## amorphous InGaZnO4, O atom (bonded to 1 In, 1 Ga and 1 Zn; to 1 In, 2 Ga and 1 Zn without the defect; 2.70 Å from the defect) at interstitial H (charge -1; as H on metal; nearest metals Ga at 1.6 Å, Zn at 1.7 Å, In at 2.9 Å, Zn at 3.0 Å and Zn at 3.5 Å)
r²SCAN results
remark: not checked against measurements; a learned potential made the glass; usually not the lowest form at this charge; includes a lasting rearrangement of the glass; without the cell's charged background, about 0.2 eV higher per unit of positive charge; with the core hole its sign may differ
O 1s binding energy shift in the initial-state approximation, relative to the O mean in the pristine film: 0.02 eV
initial-state contribution to the O 1s binding energy shift, referenced to the same atom with no defect present: -0.38 eV